RbNa₂TaSe₄ (space group I4̄2m, no. 121), 4 GPa
functional: DFT-PBEsol
remark: without LO-TO splitting
highest zone-center phonon frequency: 283 cm-1

LuScInF7 (space group Amm2)
functional: DFT-PBEsol
remark: without LO-TO splitting
highest zone-center phonon frequency: 520 cm-1

ordered InP₀.₄As₀.₄Sb₀.₂ (space group Cm, no. 8)
functional: DFT-PBEsol
remark: without LO-TO splitting
highest zone-center phonon frequency: 309 cm-1

GaSBr (space group Pmn2₁, no. 31)
functional: optB88-vdW
remark: without LO-TO splitting
highest zone-center phonon frequency: 341 cm-1

Na₂ZrBr₆ (space group Fm3̄m, no. 225)
functional: PET-OMat-S (machine-learned potential)
remark: without LO-TO splitting
highest zone-center phonon frequency: 221 cm-1

CuGaSTe (space group I212121)
functional: DFT-r2SCAN
remark: without LO-TO splitting
highest zone-center phonon frequency: 302 cm-1

Al₇As₄Sb₃ (space group R3m, no. 160)
functional: PET-OMat-S+D3(BJ) (machine-learned potential)
remark: without LO-TO splitting
highest zone-center phonon frequency: 376 cm-1

CdSb₂ (space group I4₁22, no. 98)
functional: DFT-PBEsol
remark: without LO-TO splitting
highest zone-center phonon frequency: 171 cm-1

V4InSiC2 (space group P-6m2)
functional: MACE-MPA-0 (machine-learned potential)
remark: without LO-TO splitting
highest zone-center phonon frequency: 507 cm-1

ordered Cd₀.₅Hg₀.₂₅Zn₀.₂₅S (space group Cm, no. 8)
functional: PET-OMat-S (machine-learned potential)
remark: without LO-TO splitting
highest zone-center phonon frequency: 296 cm-1

Ba2LuPO6 (space group Fm-3m)
functional: BEEF-vdW
remark: without LO-TO splitting
highest zone-center phonon frequency: 715 cm-1

BaCdOSe (space group P6₃mc, no. 186), ε_biax = -0.75% in the (0001) plane
functional: DFT (LDA)
remark: without LO-TO splitting
highest zone-center phonon frequency: 522 cm-1

PtTe₅ (space group P2/m, no. 10), under +2.25% shear between [010] and [100]
functional: PET-OMat-S (machine-learned potential)
remark: without LO-TO splitting
highest zone-center phonon frequency: 154 cm-1

Rb3BAs2 (space group C2/c), +5.4% shear strain between [001] and [010]
functional: DFT-PBEsol
remark: without LO-TO splitting
highest zone-center phonon frequency: 973 cm-1

AgAu₃Br₃I (space group Cm, no. 8)
functional: DFT-PBEsol
remark: without LO-TO splitting
highest zone-center phonon frequency: 229 cm-1

Cd2Zn3S3Se2 (space group Imm2), +3% biaxial strain in the (010) plane, other dimensions held
functional: DFT-PBEsol
remark: without LO-TO splitting
highest zone-center phonon frequency: 285 cm-1